Calculated properties

With PBEsol, we obtain for an As-for-P substitution (AsP) in zinc-blende indium monophosphide in #216 (neutral charge state) a radial distance R of the 4 nearest In atoms from As of 2.62 Å and an As–In bond-stretching force constant (4 nearest In neighbours) of 5.8 eV/Å².